We ran optB88-vdW//rev-vdW-DF2 on AlH(CH3)2 adsorbed on Al/Ru-terminated RuAl(110) (remark: the same calculation in rev-vdW-DF2 missed its lab check on binding energies; some starts fell apart, so it may be short-lived) and found that its harmonic free energy of adsorption at 10 Pa (200 °C) is -1.33 eV, its harmonic free energy of adsorption at 10 Pa (300 °C) is -1.06 eV and its harmonic free energy of adsorption at 10 Pa (400 °C) is -0.79 eV.